Calculated properties

As measured, FeSi (P213) has a band gap of 0.04 eV (approximate, correlated semiconductor, low-temperature gap). According to RPBE, epsilon-FeSi (space group P213) (compare: elements) has a band gap in RPBE of 0.16 eV.
According to the study of adsorption in BEEF-vdW (on RPBE's structures), the (01-12) ZnSnBiAs surface (space group R3m) has a spread of the adsorption energy of O over BEEF-vdW's ensemble of 0.18 eV.
At the r2SCAN meta-GGA level, TaNb6In (space group Pm-3) shows a density of 9.57 g/cm³, an energy above competing phases of -17 meV/atom, a cohesive energy of 6.18 eV/atom and a states at Fermi level of 0.73 per eV per atom.
According to r2SCAN meta-GGA, La3NdHf4O14 (space group R-3m) has a shear modulus of 96 GPa and a Young's modulus of 244 GPa.
According to r²SCAN+rVV10, Lu3SbSe2 (space group P-3m1) has a net moment of 0.0 μB/atom.
According to r2SCAN meta-GGA, W18Si36C (space group Pm) (ISPIN = 1) has a density of 9.80 g/cm³, a cohesive energy of 6.02 eV/atom and a states at Fermi level of 0.079 per eV per atom.
At the r2SCAN meta-GGA level, the (11-22) V5Ge3B surface (space group P6_3/mcm) shows a surface energy of 2.1 J/m2.
At the r2SCAN meta-GGA level, ScCrTeO6 (space group P-31c) shows an energy of formation of -2.3 eV/atom.